Ru₇Mo (Cmm2, #35) by r²SCAN → electrical resistivity at 300 K 15 uOhm cm